First-principles data

At the transition-state theory on optB88-vdW//r2SCAN+rVV10 level, the reaction [C3H4F3S]* + Hf(NMe2)4 → NMe2* + [C3H4F3S]Hf(NMe2)3 (Hf(NMe2)4 = tetrakis(dimethylamido)hafnium) at a full inhibitor layer of CF3C2H4SH (bound by CF3C2H4SH + OH* → C3H4SF3* + H2O; 3.3 per nm²) on OH-terminated amorphous HfO2 (6.7 OH nm⁻²) (at a gas pressure of 10 Pa, in a 1.19 nm² simulation cell) (remark: not checked against measurements; from a constrained structure, not a true saddle; one patch of a glass that a learned potential made; with estimated vibrations) shows a log10 k_fwd (k_fwd in s⁻¹, adsorbed reactant) at 250 °C of -10.1.

At the transition-state theory on optB88-vdW//r2SCAN+rVV10 level, the reaction Rh(acac)3 → Rh(acac)2* + acac* (Rh(acac)3 = tris(acetylacetonato)rhodium) on bare (100) face of TiN (at a gas pressure of 10 Pa, in a 1.78 nm² simulation cell) (remark: r2SCAN+rVV10 missed its lab check on sticking probabilities; a higher saddle may lie on the way; crowded by its periodic images; the adsorbed molecule has a nearly broken bond; the product can fall back, so it assumes a further step that takes 1 s) shows a log10 of the net turnover frequency in s⁻¹ at 150 °C, neglecting competing reactions of -7.0, a log10 of the net turnover frequency in s⁻¹ at 250 °C, neglecting competing reactions of -5.6, a log10 of the net turnover frequency in s⁻¹ at 350 °C, neglecting competing reactions of -4.6 and a log10 of the net turnover frequency in s⁻¹ at 450 °C, neglecting competing reactions of -3.9.

According to transition-state theory on rev-vdW-DF2//r2SCAN+rVV10, H2 adsorbed on a full inhibitor layer of 2,2,6,6-tetramethyl-3,5-heptanedione (enol) (bound by Hthd → C11H19O2* + ½ H2; 1.9 per nm²) on bare Ru(0001) (1.57 nm² cell) (remark: r2SCAN+rVV10 missed its lab check on layers' densities and losses) has an activation energy for molecular desorption from the Arrhenius equation at 250 °C of 0.41 eV, a log10 of the molecular desorption rate constant in s⁻¹ at 150 °C of 10.3, a log10 of the molecular desorption rate constant in s⁻¹ at 250 °C of 11.2, a log10 of the molecular desorption rate constant in s⁻¹ at 350 °C of 11.8 and a log10 of the molecular desorption rate constant in s⁻¹ at 450 °C of 12.3.

According to transition-state theory on optB88-vdW//r2SCAN+rVV10, MoCl5 adsorbed on chlorine-functionalized SiO2(101) in the α-cristobalite phase with 4.9 Cl per nm² (at a gas pressure of 10 Pa, in a 1.63 nm² simulation cell) (remark: not checked against measurements) has a log10 of the equilibrium site occupancy (fraction of sites) by the intact molecule at 250 °C, neglecting reactions of -8.8.

According to rev-vdW-DF2//r2SCAN+rVV10, the reaction MoF6 → MoF6* (between the inhibitors) at a full inhibitor layer of ethanol (bound by EtOH → C2H5O* + ½ H2; 6.7 per nm²) on bare W(110) (1.48 nm² cell) (remark: not checked against measurements; the adsorbed precursor is ionized, so this holds only at about one per cell; the top may be a constrained point on the way into the layer) has a reaction barrier from the adsorbed state of 1.03 eV.

At the r2SCAN+rVV10 level, the reaction Ru(C6H6)(chd) → C12H13Ru* + H* (by C-H scission; Ru(C6H6)(chd) = (benzene)(1,3-cyclohexadiene)ruthenium) on clean (111) surface of copper (A = 0.88 nm² per cell) shows a dTS(C–H) of the bond cleaved in the reaction of 1.78 Å, a lower bound on the imaginary frequency of the transition state of 784 cm^-1 and a zero-point correction to the TS energy referenced to the separated reactants of -0.24 eV.